DFT results

We ran r2SCAN on Ti diffusion along the coincidence interface of Ru(0001) with Ti-terminated TiN(111) (lattices matched 16:13 by surface cells, in-plane rotation 13.9°, TiN lattice strained to fit by 0.3% and 0.3%) (remark: this method missed its lab check; an idealized interface) and found that its migration barrier of the Ti_Ru–V_Ru complex in the [2-1-10] direction is 2.49 eV and its migration barrier of the Ti_Ru–V_Ru complex in the [01-10] direction is 2.49 eV.